Calculated properties

Fr2NaRhF6 (No. 225), O-on-F substitution (O_F), 1 in every 18 substituted | PBEsol | net spin magnetization integrated over the cell 1 μB | maximum local spin moment 0.435 μB